DFT results

We ran DFT (r2SCAN) on Sc3AlAs4S16 in I-4, #82 (remark: doubtful: the cell and its end members may not have kept one structure) and found that its excess enthalpy over a mechanical mixture of I-4 ScAsS4 and I-4 AlAsS4 is 3.077 meV per atom.
We ran r2SCAN+D3(BJ)-ATM on ScAlAs2S8 in P-4, #81 (remark: doubtful: the cell and its end members may not have kept one structure) and found that its excess enthalpy over a mechanical mixture of I-4 ScAsS4 and I-4 AlAsS4 is 11.82 meV per atom.